tetragonal SnSi₂ (I4/mmm), (110) face, 11.8 Å slab by vdW-DF-cx → calculated bandgap 0.00 eV
tetragonal SnTiSr₂O₆ (P4/mmm) by DFT-PBEsol → ΔE_f -2.77 eV/atom
monoclinic ordered Hf₀.₇₅Zr₀.₂₅S₀.₂₅Se₁.₇₅ (Cm) by PET-MAD-S 1.6+D3(BJ) (machine-learned potential) → ΔE_f -1.60 eV/atom
rhombohedral NiCoSi₄ (R3̄m), (112̄0) face, 5.7 Å slab by DFT-PBE → average nearest-neighbor distance ⟨d_NN⟩ 2.313 Å, film thickness (nucleus to nucleus) 3.868 Å, shortest interatomic distance d_min 2.296 Å
Sn₃H, 2D sheet, Cl-terminated in place of the outermost H by HSE06+D3(BJ) → calculated bandgap 0.00 eV
tetragonal SnHfSiGeO₈ (I4̄) by MACE-MPA-0 (machine-learned potential) → Debye temperature from elastic wave velocities 524.4 K
orthorhombic Ti₂ZrPb₃O₉ (Cmm2), substitutional antimony on the titanium site, site fraction 1/4 by DFT-PBE → net spin magnetization integrated over the cell 1 μ_B, largest local magnetic moment (spin contribution) 0.102 μ_B
monoclinic ordered Sc₀.₈In₀.₂N (C2/m) by DFT-PBEsol → unit-cell edge length a 10.55 Å, lattice constant b 3.197 Å, lattice constant c 7.801 Å
orthorhombic SnIn₃AgCu₃ (Pmm2) by PET-OMat-S (machine-learned potential) → transverse wave speed c_T in a polycrystalline solid 1.584 km s⁻¹, Debye temperature from elastic wave velocities 197.7 K
rhombohedral ordered Sn₀.₂₅Si₀.₂₅Ge₀.₅ (R3m), (112̄0) face, 6.2 Å film with H-terminated surfaces by DFT-PBE (remark: doubtful: it includes the strain energy of another functional's geometry) → E_surf with the bulk solid and H₂ molecules as reference states 0.229 J/m^2
GeSb2Se2Te2, neutral Ge vacancy in a sheet, 28-atom cell, from the pure elements by DFT (LDA) → formation enthalpy 1.25 eV
C11b niobium disilicide (I4/mmm), substitutional rhenium on the niobium site, site fraction 1/9 by DFT-PBEsol → electronic density of states near the Fermi level (within about 0.4 eV) 0.300 states/eV per atom